Q: What does r2SCAN give for Hf4Co2Al5 in P2/m?
A: The resistivity–mean free path product along the worst axis is 47.3 ×10⁻¹⁶ Ω m².

Task: estimate the r2SCAN result for Ni1 Ru1 Ta1 Zn1 in #119.
Answer: resistivity–mean free path product along the worst axis 68.0 ×10⁻¹⁶ Ω m²

Task: estimate the r2SCAN result for Nb1 Ru6 Ta5 in #71.
Answer: resistivity–mean free path product along the worst axis 22.0 ×10⁻¹⁶ Ω m²

Task: estimate the r2SCAN result for CaNi2GeN in Cmcm.
Answer: resistivity–mean free path product along the worst axis 22.1 ×10⁻¹⁶ Ω m² and degree of transport spin polarisation 39 %

Q: What does r²SCAN+rVV10 give for LaY2Te3 in Immm?
A: The resistivity–mean free path product along the worst axis is 22.6 ×10⁻¹⁶ Ω m².

Q: What does r²SCAN+rVV10 give for Te6 Th1 Tl9 in #87?
A: The resistivity–mean free path product along the worst axis is 59.0 ×10⁻¹⁶ Ω m².

Q: What does r²SCAN+rVV10 give for Ag1 Se2 Te1 in #31?
A: The resistivity–mean free path product along the worst axis is 259 ×10⁻¹⁶ Ω m².

Q: What does r2SCAN give for Ge1 S5 Y6 in #12?
A: The resistivity–mean free path product along the worst axis is 16.1 ×10⁻¹⁶ Ω m².

Q: What does r2SCAN give for Ca3 Ge4 Pd2 in #12?
A: The resistivity–mean free path product along the worst axis is 35.5 ×10⁻¹⁶ Ω m².

Task: estimate the r2SCAN result for Al1 Pd4 Sr2 Zn3 in #115.
Answer: resistivity–mean free path product along the worst axis 23.3 ×10⁻¹⁶ Ω m²

Q: What does r²SCAN+rVV10 give for Ag1 Ga1 Sr3 in #63?
A: The resistivity–mean free path product along the worst axis is 30.6 ×10⁻¹⁶ Ω m².

Q: What does r2SCAN give for In3 Pd1 Y4 in #123?
A: The resistivity–mean free path product along the worst axis is 29.6 ×10⁻¹⁶ Ω m².

Task: estimate the r2SCAN result for B2 Ga1 Ta5 in #140.
Answer: resistivity–mean free path product along the worst axis 20.4 ×10⁻¹⁶ Ω m²

Q: What does r²SCAN+rVV10 give for Ge1 La2 Se1 in #15?
A: The resistivity–mean free path product along the worst axis is 157 ×10⁻¹⁶ Ω m².

Task: estimate the r2SCAN result for Zr2Co3Ga5 in Ibam.
Answer: resistivity–mean free path product along the worst axis 47.7 ×10⁻¹⁶ Ω m² and degree of transport spin polarisation 52 %

Task: estimate the r2SCAN result for Pt5 Sc6 in #71.
Answer: resistivity–mean free path product along the worst axis 34.1 ×10⁻¹⁶ Ω m²